DFT results

| Crystal | System | Theory | Remark | Lower-bound log₁₀ uptake-rate ratio, oxidised Mo/SiO₂, at 250 °C | Lower-bound log₁₀ uptake-rate ratio, oxidised Mo/SiO₂, at 350 °C | log10(rox-Mo/r_SiO₂) upper bound (250 °C) | log10(rox-Mo/r_SiO₂) upper bound (350 °C) |
|---|---|---|---|---|---|---|---|
| amorphous MoO₃ (a proxy for native Mo oxide) versus amorphous SiO₂ at OH coverages of 4.1 and 4.1 nm⁻² respectively | initial uptake of tricarbonyl(trimethylenemethane)ruthenium after the inhibitor trimethoxy(propyl)silane (100 Pa; a full layer wherever it stays), P_prec = 10 Pa | transition-state theory on rev-vdW-DF2//r2SCAN+rVV10 (no better than guessing on published processes) | this method missed its lab check on sticking probabilities; first steps on ideal surfaces, not a film's selectivity; one patch of a glass that a learned potential made; the limits are for a further step that takes 1 s or no time; the reference surface relaxed to a lower form; the slab has a lower form; this approach missed its lab check on selectivity; uptake on oxidised Mo is rough | -0.1 | -2.0 | 4.0 | 5.6 |